First-principles data

palladium ditelluride (PdTe2), slab cut parallel to the (10-10) plane, ≈10-Å-thick layer by PBEsol => work function 4.9 eV
rhombohedral ordered In0.5Al0.5N(11-20) surface (space group No. 166), thickness t = 4.6 Å by r²SCAN+D4 => work function 4.5 eV
ZrSnTe4, neutral Te-site vacancy (next to 2 Sn and 1 Zr) in a sheet, cell size N_atoms = 36 by r²SCAN+D3(BJ) => work function 5.2 eV
tetragonal Fe3MnPtNi(110) surface (space group No. 99), thickness t = 7.2 Å by PBEsol (remark: doubtful) => work function 4.8 eV
anti-NiAs-type niobium nitride(10-10) surface, thickness t = 12.9 Å by PBE => work function 3.6 eV; vs observed: NbN (phase not stated): work function = 3.92 eV
monoclinic ordered TiSi0.5Ge0.5(010) surface (space group No. 12), thickness t = 5.5 Å by PBEsol => work function 4.1 eV
HfTi3N4 (space group C2/m), (010) surface, 6.1 Å film by PBEsol => work function 3.3 eV
zirconium disulfide (ZrS2), neutral S-site vacancy in a sheet, in-plane strain εxx = εyy = -0.75%, 36 atoms per cell by r2SCAN => work function 5.1 eV
tetragonal ZrCuSiAs(100) surface (space group No. 129), thickness t = 3.7 Å by PBE => work function 4.7 eV
CoPtGeSi (space group Pmn21), (100) surface, 5.2 Å film by PBEsol => work function 4.8 eV
B1 indium nitride(001) surface, thickness t = 14.0 Å by LDA (remark: doubtful) => work function 4.6 eV
CaBe2Ge2 (space group P4/nmm), (100) surface, 6.1 Å film by PBE => work function 4.2 eV
cubic niobium carbide (NbC) (space group No. 216), (110)-oriented surface, thickness t = 8.6 Å by PW91 => work function 4.0 eV; vs observed: NbC (Fm-3m): work function = 4.02 eV (298 K)
hexagonal CoZn(10-10) surface (space group No. 194), thickness t = 6.8 Å by PBE => work function 4.5 eV
tetragonal MnFePtNi(110) surface (space group No. 99), thickness t = 5.7 Å by PBEsol => work function 4.8 eV
zirconium disilicide (ZrSi2), slab cut parallel to the (001) plane, thickness ≈ 9 Å, Ti substituted for the outermost Zr by PBEsol => work function 4.6 eV
orthorhombic TiMo(100) surface (space group No. 65), thickness t = 11.1 Å by PBE => work function 3.7 eV
monoclinic Hf2ZrSe4Te2 (space group No. 12), two-dimensional crystal, 2 layers thick by optB88-vdW => work function 5.2 eV
tetragonal NbNiAl2(100) surface (space group No. 119), thickness t = 3.8 Å by PBEsol => work function 4.0 eV
trigonal CoNi2Si6(10-10) surface (space group No. 164), thickness t = 6.6 Å by r2SCAN => work function 4.9 eV
trigonal tellurium(10-11) surface, thickness t = 14.8 Å by PBE => work function 5.2 eV; vs observed: Te (A8, P3121): work function = 4.73 eV (thermionic)
cubic PbGe(110) surface (space group No. 216), thickness t = 6.8 Å by PBE => work function 4.5 eV
NiAuSn2 (space group P-3m1), (10-10) surface, 10.8 Å film by PBE => work function 4.3 eV
hexagonal close-packed potassium(0001) surface, thickness t = 7.8 Å by PBE => work function 2.5 eV; vs observed: K (Im-3m): work function = 2.2 eV (photoelectric)